Computed values

## tetragonal VFe6Ge [P4/mmm, tetragonal]
DFT-r2SCAN results
L*: 80
CIELAB a*: 0.00
CIE b*: 0.00
chroma in the CIE L*a*b* colour space: 0.00

## tetragonal FrNa2F3 [I4/mmm, tetragonal]
r²SCAN shifted to the HSE06 gap results
n(E ⊥ c) at 589 nm: 1.48
refractive index along the c axis at 589 nm: 1.49